Simulation summary

r2SCAN predicts that BaAgN (No. 15) (-1.2% uniaxial strain along [010]) has a maximum distance from Ba to its first-shell neighbors of 2.946 Å and a mean strain normal to the load axis of 0.422 %.
HSE06 predicts that Na3ScCl6 (No. 148) (on the lattice of Na3LuCl6) has a calculated band gap of 5.81 eV.
PBEsol predicts that TaPd2 (No. 71) has a ΔHf of -0.49 eV/atom.
r2SCAN gives AuNa2AsS4 (No. 31) a ΔHf of -0.62 eV/atom.
r2SCAN gives ordered ZnS0.4Se0.2Te0.4 (No. 8) an average volume per atom of 23.5 Å³/atom.
r2SCAN predicts that ordered InP0.5Sb0.5 (No. 115) (at 3 GPa) has a near-Fermi-level density of states (DOS, window half-width ≈ 0.2 eV) of 0.359 states/eV per atom and a mean carrier speed at the Fermi energy of 10.52 10⁵ m/s.
PBEsol gives ordered Hg0.75Zn0.25Se0.5Te0.5 (No. 160) a calculated density of 7.449 g/cm³, an average distance from each atom to its closest neighbor of 2.649 Å, a unit cell dimension a of 4.398 Å, a c lattice constant of 43.13 Å and an average nearest-neighbor distance at the 4-coordinate Hg site of 2.710 Å.
r2SCAN gives Hg6TeSe5 (P1) a calculated band gap of 1.17 eV.